According to r2SCAN, monoclinic Mg3Ti2TaN6 (C2/m, #12) has a CIELAB lightness L* of 59, a colour parameter a* of -2, a b* of -13 and a chroma C* of 13. According to r2SCAN, D019 TiCo3 (P63/mmc) has a CIELAB lightness L* of 83, a colour parameter a* of -2, a b* of -3 and a chroma C* of 3. At the r2SCAN level, CaTiPt2 (P4/mmm) shows a CIELAB lightness L* of 79, a colour parameter a* of -2, a b* of 13 and a chroma C* of 13. At the r2SCAN level, monoclinic TiNb2 (C2/m, #12) shows a CIELAB lightness L* of 81, a colour parameter a* of 1, a b* of 4 and a chroma C* of 4. According to r2SCAN, Ba2Ag3AuZn4 (P-4m2) has a CIELAB lightness L* of 87, a colour parameter a* of -4, a b* of 2 and a chroma C* of 5. According to r2SCAN, hexagonal LaPdGe (P-6m2, #187) has a CIELAB lightness L* of 70, a colour parameter a* of 3, a b* of -2 and a chroma C* of 4. According to r²SCAN+rVV10, rhombohedral La2SbS (R-3m, #166) has a CIELAB lightness L* of 61, a colour parameter a* of -5, a b* of -5 and a chroma C* of 7. According to r2SCAN, monoclinic Ca2Pt6Ge (C2/m, #12) has a CIELAB lightness L* of 81, a colour parameter a* of 3, a b* of 6 and a chroma C* of 7.